Task: estimate the optB88-vdW result for Hf4Se(100) surface (space group I-42d) (12.4 Å thick film).
Answer: work function 2.9 eV

Task: estimate the GGA-PBEsol result for Pd3Pt4Ir(100) surface (space group I4/mmm) (3.9 Å thick film).
Answer: theoretical band gap 0.0 eV

Q: What does GGA-PBEsol give for Sn4Pd (space group C2/m)?
A: The lattice constant a is 9.070 Å, the lattice constant b is 9.174 Å and the lattice constant c is 5.660 Å.

Q: What does r²SCAN give for a neutral strontium vacancy in HfLa2SrO6 (space group R3) (40 atoms/cell)?
A: The mean outward shift of the defect site's first shell of neighbours is 0.108 Å and the largest shift of a host atom is 0.351 Å.

Q: What does r2SCAN+rVV10 give for a cobalt atom occupying a tantalum lattice site in wolframite indium orthotantalate (site fraction 1/4) (remark: doubtful: it includes the strain energy of another functional's geometry)?
A: The substitution energy is 9.6 eV.

Q: What does DFT-LDA give for a germanium atom occupying an antimony lattice site in Ga2Zr5Sb (space group Fmmm) (site fraction 1/4)?
A: The density of states within about 0.4 eV of the Fermi level is 1.159 states/eV per atom.

Task: estimate the vdW-DF2 result for As substituting for S in Cd4SSe3 (space group Pmm2) (1 in 4).
Answer: theoretical gap between filled and empty levels 0.000 eV

Task: estimate the r²SCAN result for a chlorine atom occupying a tellurium lattice site (next to 3 Hg and 1 Mg) in Hg2MgSTe2 (space group Cm) (site fraction 1/12).
Answer: lattice constant a 14.70 Å, lattice constant b 4.520 Å, lattice constant c 6.269 Å, mean distance from the doped site to its 4 nearest neighbours 3.059 Å and change in volume per atom 0.558 %

Q: What does GGA-PBEsol give for Pt5Rh(110) surface (space group P4/mmm) (3.9 Å thick film)?
A: The surface energy is 2.3 J/m2.

Task: estimate the GGA-PBEsol result for Al2InNP2(100) surface (space group I-4m2) (3.7 Å thick film).
Answer: surface energy 0.7 J/m2

Q: What does DFT-LDA give for a bromine atom occupying a chlorine lattice site (site 4 of 4) in W2NCl8 (space group P-1) (site fraction 1/24)?
A: The density of states within about 0.4 eV of the Fermi level is 0.629 states/eV per atom.

Q: What does r²SCAN give for Ba2SiSe2S3 (space group Cm)?
A: The formation energy is -1.5 eV/atom.

Task: estimate the HSE12 result for a (11-20) thin film of Cu2MgSe2 (thickness ≈ 8 Å, indices referred to the ordered cell, S substituted for the outermost Se).
Answer: ionization potential 5.6 eV

Task: estimate the HSE result for a (100) thin film of Ni2PtCo3 (thickness ≈ 11 Å, indices referred to the ordered cell, Cu substituted for the outermost Ni).
Answer: work function 4.1 eV

Q: What does LC-ωPBE give for Ga substituting for Sn in CaSnO3 (space group R-3) (1 in 8)?
A: The net spin moment of the cell is 1 μB.

Task: estimate the r2SCAN+SOC result for Ag2PtY(100) surface (space group I4/mmm) (4.0 Å thick film).
Answer: surface energy 1.3 J/m2

Task: estimate the GGA-PBEsol result for PtRu6Nb5 (space group C2/m).
Answer: density of states within about 0.4 eV of the Fermi level 0.762 states/eV per atom

Q: What does HSE06+D3 give for a sheet of BiAs3S6 (space group P21/m) (1 layer)?
A: The theoretical band gap is 1.5 eV.

Q: What does DFT-LDA give for rutile-type iridium(IV) oxide(100) surface (4.5 Å thick film) (remark: doubtful: it includes the strain energy of another functional's geometry)?
A: The surface energy is 2.6 J/m2.

Q: What does HSE give for the (110) surface of Hf4IrAu (space group P4/mmm) (9.1 Å film)?
A: The density of states within about 0.2 eV of the Fermi level is 0.563 states/eV per atom.

Q: What does r2SCAN+rVV10+SOC give for neutral tellurium on the lead site (site 2 of 3) in Sn3CdPb3Te7 (space group P1) (28-atom supercell, elemental reference states) (remark: doubtful: it includes the strain energy of another functional's geometry)?
A: The formation energy is 1.3 eV.

Q: What does r²SCAN give for a (110) thin film of CuTiZr (approx. thickness 9 Å, Ag instead of the outermost Cu)?
A: The density of states within about 0.2 eV of the Fermi level is 0.735 states/eV per atom, the spin polarisation near the Fermi level is 20.02 % and the largest spin moment on one atom is 1.020 μB.

Task: estimate the r2SCAN+rVV10 result for Zr2O(11-20) surface (space group P-3m1) (6.5 Å thick film).
Answer: density of states within about 0.2 eV of the Fermi level 0.716 states/eV per atom

Task: estimate the SevenNet-l3i5 (machine-learned potential) result for a neutral H interstitial in SrMgCu2Si2 (space group P-3m1) (24-atom cell, from the pure elements).
Answer: formation energy -0.4 eV